Calculated properties

| compound | symmetry | case | theory | result |
|---|---|---|---|---|
| SnSi$_{2}$Ge$_{3}$ | P6$_{3}$mc | neutral Ge vacancy (next to 4 Si), 36-atom supercell | DFT-LDA | calculated energy gap between occupied and unoccupied states 0.000 eV |
| Pt$_{4}$Cu$_{3}$Sn | I4/mmm | (100) surface, t$_{film}$ = 4.0 Å | DFT (r2SCAN) | electronic density of states near the Fermi level (within about 0.2 eV) 0.531 states/eV per atom |
| MnFe$_{6}$Ga$_{6}$ | Immm | neutral Ga vacancy (10-fold site), 26-atom supercell | HSEsol | electronic density of states near the Fermi level (within about 0.4 eV) 0.337 states/eV per atom; spin polarization around the Fermi energy -31.76 %; net magnetic moment of the simulation cell (spin only) 37.92 μB; largest single-site spin moment (m$_{max}$) 4.193 μB |
| Pt$_{4}$S$_{2}$Se$_{3}$Te$_{3}$ | Pm | neutral Pt vacancy (site 2 of 4), 24-atom supercell | hybrid DFT (HSE06) | electronic density of states near the Fermi level (within about 0.4 eV) 0.229 states/eV per atom |
| V$_{2}$MnSn$_{3}$Si$_{3}$ | C2 | - | DFT (PBEsol) | volume per atom 15.5 Å³/atom |
| MgMnGe | P4/nmm | (100) surface, t$_{film}$ = 3.8 Å | DFT (r2SCAN) | net magnetic moment μ 1.21 Bohr magnetons per atom |
| Fe$_{2}$CoPd$_{3}$ | P4/mmm | (110) surface, t$_{film}$ = 11.2 Å | EAM (force field) | specific surface energy 1.73 J/m2 |
| TlCdSb | Pnma | (010) surface, t$_{film}$ = 4.9 Å | r2SCAN+SOC | VBM depth below vacuum 4.10 eV |